{"compound": "CsAgHgSe2", "space_group": "Cmme", "method": "r2SCAN+rVV10", "mean Bader effective charge QB of Cs [e]": 0.81, "mean Bader effective charge QB of Ag [e]": 0.20, "mean Bader effective charge QB of Hg [e]": 0.37, "mean Bader effective charge QB of Se [e]": -0.69}
{"compound": "Sr2Au2Sn", "space_group": "Immm", "method": "DFT-r2SCAN", "real relative permittivity (n² − k²) at 633 nm": -11, "imaginary part of the dielectric constant at a wavelength of 633 nm": 14}
{"compound": "Cs3TlCu2Br8", "space_group": "P-3m1", "method": "DFT-r2SCAN", "band gap Eg neglecting spin-orbit coupling (r2SCAN) [eV]": 0.15}
{"compound": "AgZnGaF6", "space_group": "P-31c", "method": "DFT-r2SCAN", "slope of Eg versus pressure [meV/GPa]": -70.8, "calculated hydrostatic deformation potential of the gap (dE_g/dlnV) [eV]": 3.45, "calculated direct band gap deformation potential ∂Eg,dir/∂ln V [eV]": 3.45, "hydrostatic bulk modulus [GPa]": 48.7}
{"compound": "LaNi5Si2", "space_group": "Immm", "method": "DFT-r2SCAN", "remark": "metallic, and in good metals electrons carry most of the heat", "ratio of bulk modulus to shear modulus": 2.17, "longitudinal sound velocity [km/s]": 5.65, "shear wave velocity [km/s]": 3.02, "mean sound speed [km/s]": 3.37, "Debye characteristic temperature [K]": 418, "lower limit of lattice thermal conductivity [W/m·K]": 1.1}
{"compound": "C12H9Cl4N2O2", "space_group": "P-1", "method": "r2SCAN+rVV10 shifted to the HSE06 gap", "589 nm refractive index along an indicatrix axis inclined at 33° to a": 1.28, "refractive index for 589 nm light polarised at an angle of 25° to the b-axis": 2.09, "index of refraction at 589 nm for light polarized 51° from the c-axis": 2.26}
{"compound": "YMgAuZn", "space_group": "F-43m", "method": "DFT-r2SCAN", "mean Bader effective charge QB of Y [e]": 1.63, "mean Bader effective charge QB of Mg [e]": 1.53, "mean Bader effective charge QB of Au [e]": -2.14, "mean Bader effective charge QB of Zn [e]": -1.02}
{"compound": "La5PSe4", "space_group": "I4/mmm", "method": "r2SCAN+rVV10", "absorption cross section per unit volume of a small sphere in water from 400 to 700 nm [μm²/μm³]": 19, "absorption cross section per unit volume of a small sphere in water from 700 to 1350 nm [μm²/μm³]": 27}
{"compound": "VGe2", "space_group": "I4/mmm", "method": "DFT-r2SCAN", "real relative permittivity (n² − k²) at 633 nm": 14, "imaginary part of the dielectric constant at a wavelength of 633 nm": 21}
{"compound": "Y4GaCSb", "space_group": "Cmcm", "method": "DFT-r2SCAN", "interband imaginary permittivity ε″ at 0.5 eV": 26, "interband imaginary permittivity ε″ at 0.75 eV": 24, "interband imaginary permittivity ε″ at 1 eV": 21, "interband imaginary permittivity ε″ at 1.25 eV": 20, "interband imaginary permittivity ε″ at 1.5 eV": 20, "interband imaginary permittivity ε″ at 2 eV": 14}
{"compound": "Ba2AgIn2", "space_group": "C2/m", "method": "DFT-r2SCAN", "G [GPa]": 15.0, "modulus of elasticity in tension [GPa]": 38.8, "Poisson ratio (ν)": 0.29, "D_calc [g cm⁻³]": 6.20, "hydrostatic bulk modulus [GPa]": 30.0, "elastic anisotropy (universal index)": 1.1}
{"compound": "Sr2FeWO6 (strontium iron tungstate)", "space_group": "P-1", "method": "r2SCAN+U", "average electron effective mass [m0]": 2.20}
{"compound": "Sm4Mg3Co2", "space_group": "P2/m", "method": "DFT-r2SCAN", "volume per atom [A^3/atom]": 25.1}
{"compound": "RhPtZn", "space_group": "Pm", "method": "DFT-r2SCAN", "real relative permittivity (n² − k²) at 633 nm": -14, "imaginary part of the dielectric constant at a wavelength of 633 nm": 20}
{"compound": "La2RhIrGa", "space_group": "P4/nmm", "method": "DFT-r2SCAN", "Drude plasma frequency [eV]": 2.68, "Fermi-surface rms average of vF [×10⁵ m/s]": 4.06, "figure of merit ρ0λ [×10⁻¹⁶ Ω m²]": 30.0, "minimum plasma energy ħω_p [eV]": 1.77, "ωp,max [eV]": 3.04, "ρλ product along the best axis [×10⁻¹⁶ Ω m²]": 23.9}
{"compound": "Y12Co6Ag", "space_group": "Im-3", "method": "DFT-r2SCAN", "net magnetic moment μ [Bohr magnetons per atom]": 0.04}